Task: estimate the DFT (r2SCAN) result for a Ga atom (bonded to 4 O; 3.40 Å from the defect) at interstitial H (charge -1; as H on metal; nearest metals In at 1.9 Å, In at 2.2 Å, Ga at 2.6 Å, Ga at 2.6 Å and Zn at 2.8 Å) in amorphous InGaZnO4 (remark: such values missed their lab check; a learned potential made the glass; usually not the lowest form at this charge; the sign means little, as η is near 1).
Answer: quadrupole coupling C_Q of ⁷¹Ga -20.3 MHz and field-gradient asymmetry η 0.93

Q: What does HSE06-D3(BJ)//r²SCAN+rVV10 give for the reaction O-SiMe3* + ZnEt2 → O-ZnEt* + SiMe3Et (inhibitor's displacement; following O-H* + SiMe3(NMe2) → O-SiMe3* + HNMe2; the grafted Si is bonded to one O of the surface) on α-cristobalite SiO2(101) terminated by 4.9 non-geminal single silanol groups per nm² (A = 1.63 nm² per surface cell) (remark: not checked against measurements)?
A: The activation barrier (from the adsorbed state) is 2.05 eV, the transition-state energy (relative to the separated reactants) is 1.30 eV, the reverse barrier (from the adsorbed products) is 1.78 eV and the overall barrier (largest rise from any state to a later one, desorption included) is 2.05 eV.

Task: estimate the rev-vdW-DF2 result for the band of the antisymmetric B-H stretch of BH2 bonded to Ge and Si (one mode per cell) at the reacting site after the step B2H6(g) → BH3* + BH3(g) (at the two atoms of one dimer (bare Si and bare Ge)) on otherwise H-terminated Si(001)-2×1 (in-plane cell area of 2.4 nm²) (remark: the product may have lower forms).
Answer: mean length of the stretching bonds 1.203 Å

Task: estimate the ωB97M-V//ωB97X-D3(BJ) result for the formation of the SiH3⁺/AsH⁻ ion pair in electron collisions with free AsH(SiH3) molecules (remark: not checked against measurements).
Answer: thermochemical threshold energy at 0 K 9.55 eV

Q: What does transition-state theory on ωB97M-V//r²SCAN+rVV10 give for the reaction Hf(NMe2)4 → HfC8H24N4(H)* (in which the surface's O-H bond parts, with what it took from the surface in brackets; Hf(NMe2)4 = tetrakis(dimethylamido)hafnium) at a full inhibitor layer of butylphosphonic acid (bound by BuPO3H2 + OH* → PC4H10O3* + H2O; 3.3 per nm²), less one molecule per cell, on amorphous HfO2 with 6.7 OH per nm² (1.19 nm² cell, gas at 10 Pa) (remark: not checked against measurements; from a constrained structure, not a true saddle; one patch of a glass that a learned potential made; the product can fall back, so it assumes a further step that takes 1 s; with estimated vibrations)?
A: The log10 of the net rate per site in s⁻¹, ignoring competing reactions (150 °C) is 0.4, the log10 of the net rate per site in s⁻¹, ignoring competing reactions (250 °C) is -3.6 and the log10 of the net rate per site in s⁻¹, ignoring competing reactions (350 °C) is -6.4.

Q: What does RPBE//rev-vdW-DF2 give for the reaction Ru(PhEt)(chd)* → Ru(cyclo[CH2CHCHCHCHCH])(PhEt)* + H* on Ru(10-15) (PhEt: ethylbenzene, chd: 1,3-cyclohexadiene) (remark: this method puts whole depositions too far uphill; a bond is so stretched that an adsorbate may be little more than its pieces)?
A: The reaction energy (each species adsorbed separately) is 0.03 eV.

Task: estimate the LAK + Landauer transport result for a Σ = 13 (320)[001] symmetrical tilt grain boundary decorated with titanium in face-centred cubic Cu (substitutional solute on the Cu site, 4.34 atoms nm⁻²) (remark: the same calculation in r2SCAN missed its lab check on pure metals' clean boundaries; may not be converged).
Answer: specific resistance added to the clean boundary's 0.55 fΩ m², specific resistance 0.670 fΩ m², mean electron reflection probability 43.8 % and Landauer conductance per area 0.6535 ×10¹⁵ S/m²

Q: What does rev-vdW-DF2//r²SCAN+rVV10 give for the reaction SiMe2(nOct)(NMe2) → C12H28NSi* + H* (by C-H scission; SiMe2(nOct)(NMe2) = (dimethylamino)dimethyl(octyl)silane) on bare tungsten(110) (A = 1.48 nm² per cell) (remark: r2SCAN+rVV10 missed its lab check on barriers; crowded by its periodic images)?
A: The activation barrier (from the adsorbed state) is 0.32 eV and the transition-state energy (relative to the separated reactants) is -1.58 eV.